Computed values

With r2SCAN, we obtain for the bound Br–vacancy pair, with the vacancy on the Si site, in Mo₃Si (molybdenum silicide) in Pm3̄n, #223 (Br at a site neighboring 12 Mo) a Br vibrational energy ħω (lowest of three modes, frozen host lattice) of 13 meV, an intermediate ħω of the three localized Br modes in a rigid host lattice of 13 meV and a ħω_max of the three Br modes (fixed host) of 13 meV.
With r2SCAN, we obtain for the bound Br–vacancy pair, with the vacancy on the Si site, in CoSi (cobalt silicide) in P2₁3, #198 (Br coordinated by 7 Co and 6 Si) a Br vibrational energy ħω (lowest of three modes, frozen host lattice) of 23 meV, an intermediate ħω of the three localized Br modes in a rigid host lattice of 23 meV and a ħω_max of the three Br modes (fixed host) of 25 meV.